Compound & Space group & Theory & Width of hyperbolic range [eV] & Mean interband ε2 from 800 to 2500 nm \\
\hline
orthorhombic Sb$_2$Se & Cmm2, no. 35 & r2SCAN+rVV10 & 0.00 & 41 \\
tetragonal Al$_3$InPt$_4$Sr$_2$ & P-4m2, no. 115 & r²SCAN & 0.00 & 40 \\
MgGa3 & Pmm2 & r²SCAN & 0.00 & 79 \\
monoclinic Ca$_2$Ga$_3$Pt$_2$Sn & Cm, no. 8 & r²SCAN & 0.00 & 29 \\
tetragonal AlAs$_2$Ni$_7$ & I4/mmm, no. 139 & r²SCAN & 0.00 & 45 \\
tetragonal Ga$_{10}$PtY$_2$ & I4/mmm, no. 139 & r²SCAN & 0.00 & 45 \\
monoclinic Ag$_2$PdZn$_4$ & P2/m, no. 10 & r²SCAN & 0.00 & 44 \\
WCo2RuP4 & P-6m2 & r²SCAN & 0.00 & 34 \\
Mg5In2 & Cmcm & r²SCAN & 0.00 & 58 \\
TbGa3 & P63/mmc & r²SCAN & 0.00 & 38 \\
orthorhombic BHf$_2$N & Cmcm, no. 63 & r²SCAN & 0.00 & 35 \\
rhombohedral Ba$_2$GaMg$_6$Pd & R-3m, no. 166 & r²SCAN & 0.00 & 36 \\
InGa4 & I4/mmm & r²SCAN & 0.00 & 63 \\
tetragonal In$_{12}$La$_3$Y & P4/mmm, no. 123 & r²SCAN & 0.00 & 38 \\
orthorhombic NbPtTa & Fmm2, no. 42 & r²SCAN & 0.00 & 38 \\
orthorhombic Al$_5$CaMg$_7$ & Imm2, no. 44 & r²SCAN & 0.00 & 76 \\
orthorhombic NiPtRh & Cmcm, no. 63 & r²SCAN & 0.00 & 62 \\
orthorhombic GeMg$_5$Y$_6$ & Cmmm, no. 65 & r²SCAN & 0.00 & 26 \\
Ca4CoSn8 & Pmm2 & r²SCAN & 0.00 & 55 \\
La5Ru2Sn & I4/mcm & r²SCAN & 0.00 & 36 \\
La2Ni4Al3 & Cmce & r²SCAN & 0.00 & 42 \\
La2IrZn3 & Cm & r²SCAN & 0.00 & 47 \\
SrMgIn2Ga & I-4m2 & r²SCAN & 0.17 & 26 \\
tetragonal Mo$_3$NbV$_2$ & P4/mmm, no. 123 & r²SCAN & 0.00 & 39 \\
orthorhombic MoNiTi$_3$ & Cmcm, no. 63 & r²SCAN & 0.00 & 61 \\
orthorhombic Mg$_2$Sc$_3$Zr$_2$ & Cmmm, no. 65 & r²SCAN & 0.00 & 39 \\
tetragonal GaMnMo$_2$N & P4/mmm, no. 123 & r²SCAN & 0.00 & 36 \\
hexagonal Ca$_2$Ge$_6$Sr & P6/mmm, no. 191 & r²SCAN & 0.00 & 29 \\
trigonal Cu$_2$LiSe$_2$ & P-3m1, no. 164 & r²SCAN & 0.40 & 11 \\
tetragonal Ge$_4$IrPd$_3$Y$_2$ & P-4m2, no. 115 & r²SCAN & 0.00 & 27 \\
orthorhombic Ga$_2$Mg$_8$Zn$_3$ & Cmmm, no. 65 & r²SCAN & 0.00 & 38 \\
monoclinic CuIn & C2/m, no. 12 & r²SCAN & 0.00 & 44 \\